Calculations on VZrCN (space group I41md) with optB88-vdW yield a density of states within about 0.2 eV of the Fermi energy of 0.610 states/eV per atom.
Calculations on SbO₂At (space group Cmcm) ((001) plane strained biaxially by -1%) with optB86b-vdW (remark: doubtful) yield a density of states within about 0.2 eV of the Fermi energy of 0.335 states/eV per atom.